DFT results

Calculations on the (11-20) surface of BaMoF6 [R-3] (15.9 Å film) with r²SCAN (remark: doubtful: the smearing may have much effect on the result) yield a valence band maximum below the vacuum level of 5.0 eV.
With r²SCAN, we obtain for a neutral Mg-on-In antisite (MgIn) in Mg9In2Al [P4/mmm] (48-atom cell) a mean density of states in a window of roughly ±0.4 eV centred on E_F of 0.379 states/eV per atom.
Calculations on a neutral O monovacancy (VO) (site 4 of 5) in ZnFePO5 [P-1] (32-atom cell, from the pure elements) with GGA-PBEsol (remark: doubtful) yield a formation enthalpy of 3.9 eV.
Calculations on Sb at the Ta position (SbTa) (site 2 of 4) in Ta4Nb4CN3 [P3m1] (1 in 16) with r²SCAN yield a lattice constant a of 3.107 Å, a length of lattice vector c of 19.80 Å, an average nearest-neighbor distance at the 3-coordinate dopant site of 2.721 Å and a per-atom volume change ΔV/V_0 of 1.186 %.
Calculations on the (110) surface of Ge2C [I41/amd] (11.0 Å film) with r²SCAN yield an E_vac − E_F of 5.2 eV.
Calculations on a neutral O interstitial in HfTa5Mo6 [Immm] (24-atom cell) with HSE yield a mean density of states in a window of roughly ±0.4 eV centred on E_F of 0.607 states/eV per atom.
Calculations on a neutral Ir monovacancy (VIr) (next to 12 Ir) in RuIr7 [Fm-3m] (32-atom cell) with HSE yield a mean density of states in a window of roughly ±0.4 eV centred on E_F of 0.726 states/eV per atom.
Calculations on a (100)-oriented surface of CoPTe [Pca21] (8.7 Å film) with r²SCAN yield a surface energy σ of 0.8 J/m2.